Computed values

Crystal  Space group  Case  Method  Remark  E_vac − E_CBM [eV]  experiment
(11-20)-oriented hexagonal MgCsCl3 surface  -  11.2 Å film  DFT (PBEsol)  -  1.63  -
(11-20)-oriented CuPt-ordered In0.5Ga0.5As surface  #160  6.2 Å film  RPBE  -  4.37  -
Cd3STe2  I-4m2  (100) surface, 6.8 Å film  DFT (PBE)  -  4.11  -
Bi3Sb3Se4Te5  #8  atomically thin sheet, 2 layers  rVV10  doubtful  4.65  -
(010)-oriented β-PtI2 surface  #14  8.5 Å film  hybrid DFT (HSE06)  doubtful: the step to a band edge, which was taken from another method's bands, may not hold here  4.97  -
ordered Al0.5Ga0.5Cl3  -  atomically thin sheet  DFT (PBE)  -  3.87  -
(100)-oriented ordered Zr0.5Ti0.5O2 surface  #31  7.9 Å film  PBE+U  -  3.14  -
AlBN2  -  (11-20) film, about 7 Å thick, with As for the outermost N  rev-vdW-DF2  -  3.95  -
(010)-oriented monoclinic Ga2S3 surface  -  13.1 Å film  AM05  -  4.09  -
HfO2  P42/nmc  (100) surface, 3.6 Å film  WC  -  2.34  HfO2 (phase not stated): electron affinity 2.7 eV
SiSn  R-3m  (10-11) surface, 3.6 Å film, hydrogen-capped  DFT (PBEsol)  -  3.71  -
(001)-oriented orthorhombic CuSrO2 surface  -  4.0 Å film  DFT (PBE)  -  3.78  -